First-principles data

With r2SCAN+rVV10 + harmonic transition-state theory on rescaled rev-vdW-DF2 geometries and vibrations, we obtain for hydrogen outdiffusion at the ruthenium (10-11) surface (weakest-bound adatom at 10.6 H/nm² coverage (7 per cell), other adatoms staying on the surface, most stable site within 2.15 Å below the surface → most stable surface site, tunneling neglected) (remark: not checked against measurements; the saddle leads to a state with another adatom moved) a decimal logarithm of the rate constant k in reciprocal seconds at 200 °C of 9.9, a decimal logarithm of the rate constant k in reciprocal seconds at 300 °C of 10.5 and a decimal logarithm of the rate constant k in reciprocal seconds at 400 °C of 10.9. With PBEsol on rescaled r2SCAN geometries, we obtain for interstitial I in platinum (Pt) in Fm-3m, cubic (p(I2) = 1 bar, compound formation neglected) (remark: not checked against measurements; run without spin, though r2SCAN would give the crystal moments; the small cell strains the interstitial, raising its energy) a base-10 logarithm of the solid solubility of iodine at 100 °C in atoms per matrix atom of -107.7, a base-10 logarithm of the solid solubility of iodine at 400 °C in atoms per matrix atom of -61.6 and a base-10 logarithm of the solid solubility of iodine at 800 °C in atoms per matrix atom of -40.2. With HISS, we obtain for Sn on Zr's site in monoclinic ZrO2 in P21/c (net spin 0 μB at charge 0 and 1 μB at charge -1) (remark: one charge is never the lowest (negative U); the host also self-traps holes; such values missed their lab check) a vertical PL energy, valence band hole captured by the defect at q = -1 of 3.90 eV. With DFT-HSE06, we obtain for W on Ga's site in InGaZnO4 in P2/m (Ga and Zn ordered in rows, charge +1, spin 1, about Cs symmetry, nucleus: In with 6 O at 2.15 to 2.26 Å, 3.7 Å from the atom with the most spin) (remark: the isotropic part lacks core polarization) an A_iso(¹¹⁵In) of 37.0 MHz and an anisotropic ¹¹⁵In hyperfine interaction constant b (A∥ = a + 2b) of 1.27 MHz. With DD-r2SCAN, we obtain for the point defect Pt(Al) in alpha-Al2O3 (net magnetization 1 μB (q = 0), 2 μB (q = -1)) a total mass-weighted distortion ΔQ (0/-1) of 2.27 amu^½ Å and a maximum atomic displacement between charge states 0 and -1 of 0.15 Å. Calculations on the reaction [Fe(C6H5O7)(H2O)3]⁻(aq) ⇌ [Fe(C6H5O7)(OH)(H2O)2]²⁻(aq) + H⁺(aq) (ligand, in any protonation state: citrate) with ωB97M-V/SMD//B3LYP-D4 with no outer waters and a literature proton hydration energy (remark: this method missed its lab check; the method's mean absolute error on like measurements is 4.1 log units) yield a pK_a at 25 °C of 9.7 and a ΔG°_rxn(25 °C) of 55.1 kJ mol⁻¹. With r2SCAN on HSE06 geometries, we obtain for a Ga(In)-Ga(In) pair in bixbyite In2O3 in Ia-3 (charge +1, spin 1/2, on the In site with 6 O at a mean 2.18 Å and the In site with 6 O at a mean 2.19 Å, about C1 symmetry, nucleus: In with 6 O at 2.13 to 2.27 Å, 4.78 Å from the atom with the most spin) (remark: the sign means little, as η is near 1) a CQ(¹¹⁵In) of 95.5 MHz. With optB88-vdW//rev-vdW-DF2, we obtain for the reaction Cu(dmap)* → Cu* + dmap* on Al/Cu-terminated η2-CuAl(001) (axes b < c < a) (dmap: 1-dimethylamino-2-propoxide) (remark: the same calculation in rev-vdW-DF2 missed its lab check; the surface itself rearranges; DFT didn't follow the whole path) an Ea from the adsorbed reactant of 0.46 eV. Calculations on the gas-phase ligand exchange SiH2I2 + SiCl4 → SiHClI2 + SiHCl3 with ωB97M-V//ωB97X-D3(BJ) yield an Eckart κ(T) for the highest transition state at T = 100 °C of 1, an Eckart κ(T) for the highest transition state at T = 200 °C of 1, an Eckart κ(T) for the highest transition state at T = 300 °C of 1 and an Eckart κ(T) for the highest transition state at T = 400 °C of 1. With HSE06 on r2SCAN geometries, we obtain for a Zn atom (bonded to 4 O; 3.55 Å from the defect) at an O vacancy (charge 0; the missing O was bonded to 3 Ga; nearest metals Ga at 1.5 Å, Ga at 1.6 Å, Ga at 2.2 Å, Ga at 3.1 Å and Zn at 3.5 Å) in a-Ga-Zn-O (cation ratio Ga:Zn = 5:1) (remark: such values missed their lab check; a learned potential made the glass) a ⁶⁷Zn quadrupole coupling C_Q (eQV_zz/h) of -28.1 MHz. With DFT-HSE06, we obtain for ZrO2 in the tetragonal P42/nmc structure with Tb replacing 12.5% of the cations, charge-balanced by vacancies on 3.12% of the O sites (fully relaxed, single Zr28Tb4O62 SQS) (remark: not checked against measurements; the tetragonal cell is distorted, and is tetragonal only on average) a mean optical dielectric constant of 4.61. With HSE06 on r2SCAN geometries, we obtain for a Ga atom (bonded to 4 O; to 5 O without the defect; 3.27 Å from the defect) at two interstitial H from a split H2 (charge 0; as one H on metal and a hydroxyl; the metals nearest to either H are Zn at 1.7 Å, Zn at 1.8 Å, Ga at 2.3 Å, Zn at 2.5 Å and In at 2.7 Å) in amorphous InGaZnO_x (In/Ga/Zn molar ratio 1/3/6) (remark: such values missed their lab check; a learned potential made the glass) a ⁷¹Ga NMR quadrupolar coupling parameter C_Q of 31.3 MHz. With r2SCAN+rVV10, we obtain for the band of the Al-O stretch of OH bonded to Al (mixed with the motion of the slab's own bonds; 2 modes per cell) at the reacting site after the step O-H* + SiMe3(NMe2) → O-SiMe3* + HNMe2 on AlN(10-10) passivated with one OH group on every outermost Al and one H atom on every outermost N (A_cell = 0.9 nm²) (remark: the product may have lower forms) an ω_harm (intensity-weighted mean) of 785 cm⁻¹ and a harmonic frequency with H replaced by D of 785 cm⁻¹. With DFT-r2SCAN, we obtain for a Ga atom (bonded to 4 O and 1 H; to 4 O without the defect; 1.82 Å from the defect) at an O vacancy with two H 3.9 and 4.1 Å away (charge 0; as two H on metals; the missing O was bonded to 3 Ga; the metals nearest to the vacant site are Ga at 2.1 Å, Ga at 2.1 Å, Ga at 2.8 Å, Ga at 2.9 Å and Ga at 2.9 Å) in a-In-Ga-O (cation ratio In:Ga = 1:5) (remark: such values missed their lab check; a learned potential made the glass; includes a lasting rearrangement of the glass) a ⁷¹Ga NMR quadrupolar coupling parameter C_Q of -20.9 MHz and a quadrupolar asymmetry of 0.56. Calculations on a C atom (bonded to 2 H at 1.09 Å and 2 Si at 1.93 to 1.97 Å; bonded to the added H; 1.3 Å into the amorphous SiO2 from the interface at the Si face (0001) of 4H-SiC) at interstitial H (charge 0; spin moment 1 μB; 1.5 Å into the amorphous SiO2 from the interface at the Si face (0001) of 4H-SiC) in a stack of 4H-SiC with a nitrided SiO2 dielectric on its polar faces with DFT-HSE06 (remark: one small model of the interface; includes a wider rearrangement of the stack; atoms move off their sites) yield a carbon partial atomic charge (IAO scheme, ground state) of -0.90 e. Calculations on the reaction MoOCl4* → MoCl4* + O* on Si-terminated tetragonal MoSi2(112) precovered with 5.6 I per nm² (1.24 nm² cell) with rev-vdW-DF2 (remark: this method missed its lab check on clean surfaces' barriers; the surface itself rearranges; the layer rearranges into a higher form than its reference, and a lower one may exist; the barrier may be too high, as the path starts above the reactants' lowest state; the search may have missed a lower arrangement of the layer) yield an Ea from the adsorbed reactant of 1.60 eV. Calculations on an unsupported (100) nanosheet comprising 6 cationic layers of orthorhombic Pca21-Hf0.5Zr0.5O2 (polar along c, Hf and Zr alternating plane by plane, 1×2 supercell, clean, 2 Nd replacing Hf and 1 missing O per 51 Å² cell, dopants placed in the surface cation layer of the face that had the lower vacuum level prior to doping) with one-shot HSE06 on r2SCAN+rVV10 orbitals and geometries (remark: not checked against measurements; the doped film is only metastable) yield a solution energy of Nd taking up hexagonal Nd2O3 and giving off monoclinic HfO2 of -0.191 eV per Nd. With rev-vdW-DF2, we obtain for solid Ni(thd)2(tmeda) (crystal of discrete molecules packed in P21/c, 4 f.u. in the primitive cell) an average length of the Ni–O bonds of 2.010 Å, an average length of the Ni–N bonds of 2.174 Å, a min. intermol. H-H dist. of 2.21 Å, a shortest non-bonded C...H distance between molecules of 2.85 Å and a min. intermol. C-C dist. of 3.50 Å. With r2SCAN+rVV10, we obtain for the band of the rock of CH3 bonded to Si (mixed with the antisymmetric Si-C stretch of CH3 bonded to Si; the 2nd highest in wavenumber of 3 such; 2 modes per cell) at the reacting site before the step O-SiMe3* + AlCl3 → O-AlCl2* + SiMe3Cl (earlier: SiMe3(NMe2) binds at O-H and loses NMe2 as HNMe2) on α-cristobalite SiO2(101) with 4.9 single silanols per nm² (1.6 nm² cell) a share of the assigned vibration in the band of 57 %. Calculations on the etch step (*Ge)2(*GeH)Ge• + SF4(g) → (*Ge)2(*GeH)GeF + SF3(g) (the dangling bond taking F from SF4) on H-terminated Ge(100)-(2×1) (one H per dimer atom) (1.28 nm² slab model) with rev-vdW-DF2//r2SCAN+rVV10 (remark: not checked against measurements) yield an adsorption energy of the pre-reaction complex (negative if exothermic) of -0.46 eV and a reaction energy ΔEr (free reactants to adsorbed products, desorption excluded) of -1.31 eV. With DFT-r2SCAN, we obtain for an O atom (neighbours Ga at 1.83 Å (which has 4 O), Ga at 1.84 Å (4 O), Zn at 1.94 Å (4 O); 2.25 Å from the defect) at an O vacancy (charge 0; the missing O was bonded to 2 Ga and 1 Zn; nearest metals Ga at 1.4 Å, Ga at 1.7 Å, Zn at 2.3 Å, Ga at 3.1 Å and Ga at 3.1 Å) in a-Ga-Zn-O (cation ratio Ga:Zn = 2:1) (remark: not checked against measurements; a learned potential made the glass; with the core hole its sign may differ) an O 1s XPS binding energy shift (initial-state approximation) referenced to the mean of all O sites in the defect-free film of 0.31 eV and an O 1s BE shift (initial state only, same atom, defective minus pristine) of 0.45 eV. Calculations on the reaction Ni(iPr-dad)2* → Ni(CH3CH(CH3)NCHCHNC(CH3)CH3)(iPr-dad)* + H* on Al/Ni-terminated NiAl(110) precovered with 1.8 CH3CH(CH2)CH3 per nm² (1.64 nm² cell, iPr-dad: 1,4-diisopropyl-1,4-diazabutadiene) with r2SCAN+rVV10//rev-vdW-DF2 (remark: the same calculation in rev-vdW-DF2 missed its lab check on clean surfaces' barriers; any barrier to entering the layer is left out) yield a transition-state energy relative to the gas-phase reactant of -0.42 eV. Calculations on the reaction in which H2O2 in water oxidizes the germanium–sulfur bond of the GeS2 model cluster GeH2(OH)-SGeH3 (3 further explicit waters, etchant at 1 mol/L, a second alternative to the lowest path found, multistep oxidation) with ωB97M-V/C-PCM//B3LYP-D4 (remark: this method missed its lab check; rough, as a constrained structure stands in for a saddle; probably too high, as this functional overestimates saddles with a long O-O bond) yield a largest free energy barrier at 25 °C measured from the reactants or any preceding minimum of 160.0 kJ mol⁻¹. With DFT-HSE06, we obtain for an O vacancy with added N near the interface of amorphous HfO2 on amorphous SiO2 (2.0 Å into the amorphous HfO2 from interface 1) (remark: one site in one model; the defect moves or rebonds away from this site; a lower structure may be missing; not checked against measurements) a binding energy of N relative to a free N atom (positive if bound), charge state +2 before and after binding of 1.29 eV and a detachment energy of nitrogen as a free atom when the Fermi level lies at midgap of amorphous HfO2 of 5.10 eV. Calculations on the reaction Si-H + CH3OH → Si-OCH3 + H2 of one molecule with one Si-H bond in silicon (amorphous, hydrogenated, 10 at.% H, cell formula H12Si108) (at a representative 1.49 Å bond whose attacked Si binds 1 H and 3 Si and whose leaving H binds 1 Si) with transition-state theory on r2SCAN+rVV10 (remark: not checked against measurements; a learned potential made the glass; some cells of the glass have a lower form; may be several orders of magnitude too high; no tunnelling or back reaction) yield a log10 of the number of reactions per bond per second at 25 °C when equilibrated with the gas at 1 bar of -24.1. Calculations on an O atom (bonded to 3 Zr at 2.11 to 2.23 Å; 4.4 Å from the defect's centre; 3.6 Å into the amorphous ZrO2 from the other interface) at an O vacancy (charge 0; 4.1 Å into the amorphous ZrO2 from the interface) in a stack of a-ZrO2/a-Al2O3 stack with HSE06 ΔSCF (remark: atoms' shifts narrowly missed their lab check; one small model of the interface; includes a wider rearrangement of the stack) yield an O 1s binding energy shift with respect to the same atom without the defect of 0.10 eV. With r2SCAN+rVV10, we obtain for sphalerite-structure GaN:(Sr,Sn) with 4.17 at.% Sr and 4.17 at.% Sn relative to all cations (fully relaxed, single Ga44Sr2Sn2N48 SQS) (remark: not checked against measurements) a lattice parameter a of 4.550 Å. Calculations on an N vacancy with added H near the interface of SiO2 on the polar faces of GaN (Ga-face GaN(0001)/SiO2, interface no. 1, 1.3 Å on the GaN side) with DFT-HSE06 (remark: one site in one model; one charge is only metastable; the passivant doesn't stay bonded at the defect; includes a wider rearrangement of the stack; this method missed its lab check) yield a Fermi level position above the GaN VBM where the stable charge state changes between -1 and -2 of 3.33 eV. Calculations on the reaction Mg* + 2 Cl* + Hdmae(g) → Mg vacancy + MgCl(dmae)(g) + HCl(g) (dmae = 2-dimethylaminoethoxide) at a top Mg atom (originally bonded to 5 Cl) on (10-14) facet of MgCl2 (A = 1.56 nm² per surface cell) with RPBE//r2SCAN+rVV10 (remark: r2SCAN+rVV10 missed its lab check on which materials etch) yield an energy change of the overall reaction per etched atom of 2.15 eV. Calculations on *AlF2 → *AlF + *F over Rh(100) with harmonic transition-state theory on RPBE//rev-vdW-DF2 yield a log10 k_fwd (s⁻¹) at 200 °C of 3.1, a log10 k_fwd (s⁻¹) at 300 °C of 4.7, a log10 k_fwd (s⁻¹) at 400 °C of 5.8 and a log10 kb (s⁻¹ per site, unit coverages) at 300 °C of 10.0. With DFT-r2SCAN, we obtain for the point defect K(Au) in Au in Fm-3m (remark: not checked against measurements) a dissolution energy of K, referenced to bulk K of 0.60 eV. With rev-vdW-DF2//r2SCAN+rVV10, we obtain for SiF4 on hydroxylated wurtzite ZnO(0001) (5.6 bridging OH/nm²) (adsorbed without dissociation, 0.92/nm²) (remark: not checked against measurements; the slab has an unscreened polarization field; a bond of the surface opens) an adsorption energy E_ads (negative = exothermic) of -1.45 eV.